*CO2 → *CO + *O on Rh(211) predosed with oxygen to 7.5 atoms nm⁻², slab area 1.07 × 10⁻¹⁴ cm² per cell | rev-vdW-DF2 (remark: the barrier may be too high, as the path starts above the reactants' lowest state; the layer rearranges into a higher form than its reference, and a lower one may exist) | C-O separation at the saddle point for the dissociating bond 1.75 angstrom | imaginary frequency of the transition state (magnitude, rigid slab) 398 cm⁻¹ | net atomic Bader charges summed over the adsorbate in the transition state -0.70 e | E_ZPE(TS) − E_ZPE(IS) -0.06 eV